DFT results

At the DFT (r2SCAN) level, tetragonal Ag₂ZnGeTe₄ (space group I4̄) shows a shear modulus of 17 GPa and a Young's modulus E of 45 GPa. In the lab, NiSi (Pnma) shows a Young's modulus of 132 GPa (average for polycrystalline thin film). According to DFT (r2SCAN), epsilon-FeSi-type NiSi has a shear modulus of 45 GPa and a Young's modulus E of 125 GPa. According to r²SCAN+rVV10, trigonal CoPdSb₂ (space group P3̄m1) has a shear modulus of 54 GPa and a Young's modulus E of 141 GPa. At the DFT (r2SCAN) level, monoclinic NiAuSb₄ (space group P2₁/c) shows a shear modulus of 45 GPa and a Young's modulus E of 115 GPa. At the r²SCAN+U level, monoclinic MnTeO₄ (space group P2/c) shows a shear modulus of 63.9 GPa and a Young's modulus E of 166 GPa. At the DFT (r2SCAN) level, tetragonal LiCa₂CuN₂ (space group P4₂/mnm) shows a shear modulus of 45 GPa and a Young's modulus E of 115 GPa. At the r²SCAN+rVV10 level, tetragonal CsZn₄P₃ (space group P4/mmm) shows a shear modulus of 31 GPa and a Young's modulus E of 75 GPa. At the DFT (r2SCAN) level, YbSi2 (space group P6/mmm) shows a shear modulus of 40 GPa and a Young's modulus E of 103 GPa.